At the r²SCAN+rVV10 level, a surface O atom (bonded to 3 Al; accepting an H bond from O; 2.9 Å below the adsorbate-free surface's top heavy atom) beside intact adsorbed TiBr4 on amorphous Al2O3 bearing 7.2 OH groups per square nanometer (surface coverage 0.90 nm⁻²) (remark: one small patch, and a learned potential made the glass; the surface is metastable, as it has a lower form; partly dissociated, with a bond stretched by over 18%; a bond of the surface opens) shows a shortest bond length O-Al of 1.80 Å, a longest bond length O-Al of 1.92 Å and a hydrogen-bond length from H to its acceptor (accepted from O) of 1.62 Å.